Computed values

formula  system  functional  remark  result
gallium-doped ZrO2 in the polar Pca2_1 phase, Ga on 6.25% of cation sites with compensating V_O on 1.56% of O sites  (001) film with ε_xx = ε_yy = +3% in the film plane, one quasirandom Zr30Ga2O63 supercell, monodomain, index 1 for the long axis, index 3 for the polarization direction relative to fluorite  DFT-LDA  not checked against measurements  clamped-film piezoelectric coefficient d33,f along the film normal -6.74 pm/V
a 4-layer stack of InSe in AbbA BaaB AbbA BaaB stacking  sites lettered from the bottom, anions in capitals  DFT-LDA  not checked against measurements  interlayer spacing between layers 1 and 2 from the bottom (nearest atomic planes) 2.955 Å; interlayer spacing between layers 2 and 3 from the bottom (nearest atomic planes) 2.956 Å; interlayer spacing between layers 3 and 4 from the bottom (nearest atomic planes) 2.955 Å
gaseous SiH2(OEt)2⁺  doublet, cation of: diethoxysilane  ωB97X-D3(BJ)  -  central atom–ligand distance d(Si–H) 1.475 Å; shortest centre–ligand Si–O bond distance 1.602 Å; longest Si–O distance from the central atom to a ligand 1.761 Å; θ(H–Si–H) 115 °; H-Si-O bond angle (min.) 100 °; largest hydrogen–silicon–oxygen bond angle 117 °
one W atom on free-standing pristine monolayer 1H-MoS2, at 2% biaxial tension  at the saddle point for penetration through the sheet  r2SCAN+rVV10  -  deformation energy of the sheet 6.87 eV